DFT results

DFT (PBEsol) gives RbK2H2F (I4/mmm, no. 139) a hole effective mass (harmonic mean over directions) of 1.315 m_e, an arithmetic mean of the Voigt and Reuss shear moduli of 12.43 GPa, a Young's modulus (Voigt–Reuss–Hill average) of 30.70 GPa, an elastic stiffness constant C$_{11}$ of 35.78 GPa and an elastic stiffness constant C$_{12}$ of 15.09 GPa.